Computed values

According to r2SCAN meta-GGA, an In atom (bonded to 5 O; 2.90 Å from the defect) at interstitial H (charge -1; as a hydroxyl; nearest metals Ga at 2.3 Å, Zn at 2.4 Å, Zn at 2.7 Å, Ga at 2.8 Å and In at 2.9 Å) in low-density amorphous InGaZnO4 (5.53 g/cm³) (remark: such values missed their lab check, which had only other elements; a learned potential made the glass; metals trap two of the electrons, and in HSE06 such forms are almost never as stable as charge +1) has a C_Q (e²qQ/h) of ¹¹⁵In of -61 MHz and an EFG tensor asymmetry of 0.40.